Simulation summary

Compound & System & Method & Remark & E(top layer) − E(layer 9) [eV] & E_seg(9→2), negative = favourable [eV] & Energy of the atom in the third layer between the dimer rows relative to the ninth layer [eV] & Third-layer segregation energy under a dimer row, referenced to the ninth layer, negative if favourable [eV] & Energy change on moving the atom from the ninth to the fourth layer, between dimer rows [eV] & Segregation energy from layer 9 to layer 4 (beneath a dimer row), negative if favorable [eV] \\
\hline
H-terminated Si(001)-(2×1) under +3.0% biaxial strain & neutral Ge atom on Si's site, 2.51 nm² cell & rev-vdW-DF2//r2SCAN+rVV10 & r2SCAN+rVV10 missed its lab check & 0.10 & -0.03 & -0.05 & 0.04 & -0.04 & 0.04 \\